O<sub>12</sub>ReY<sub>6</sub> (No. 148)
functional: r2SCAN
Y 4d orbital occupancy per atom: 1.2
normalized first moment of the occupied Y 4d projected density of states about the VBM: -4.06 eV
Re 5d orbital occupancy per atom: 4.0
normalized first moment of the occupied Re 5d projected density of states about the VBM: -5.94 eV
O 2p orbital occupancy per atom: 4.9
normalized first moment of the occupied O 2p projected density of states about the VBM: -3.67 eV

MoNa<sub>4</sub>O<sub>5</sub> (No. 2)
functional: r2SCAN
Mo 4d orbital occupancy per atom: 3.4
normalized first moment of the occupied Mo 4d projected density of states about the VBM: -4.16 eV
O 2p orbital occupancy per atom: 5.0
normalized first moment of the occupied O 2p projected density of states about the VBM: -2.06 eV

PaRb<sub>5</sub>Se<sub>5</sub> (No. 12)
functional: r²SCAN+rVV10
Rb 4p orbital occupancy per atom: 6.0
normalized first moment of the occupied Rb 4p projected density of states about the VBM: -10.58 eV
Pa 6d orbital occupancy per atom: 2.7
Pa 5f orbital occupancy per atom: 1.7
normalized first moment of the occupied Pa 5f projected density of states about the VBM: -0.70 eV
Se 4p orbital occupancy per atom: 4.9

Ba<sub>2</sub>LiPaS<sub>5</sub> (No. 36)
functional: r²SCAN+rVV10
Ba 5p orbital occupancy per atom: 6.0
normalized first moment of the occupied Ba 5p projected density of states about the VBM: -11.71 eV
Pa 6d orbital occupancy per atom: 2.8
Pa 5f orbital occupancy per atom: 1.7
normalized first moment of the occupied Pa 5f projected density of states about the VBM: -1.33 eV
S 3p orbital occupancy per atom: 4.9